crystal, system, functional, remark, "long-range migration enthalpy Em from the ground-state site, q = +2 [eV]"
vacant O site in amorphous In–Zn oxide (In:Zn = 1:1), 162-atom model no. 1, HSE06 hybrid DFT, a learned potential made the glass; not checked against measurements; corrected for the glass's own relaxation, 1.19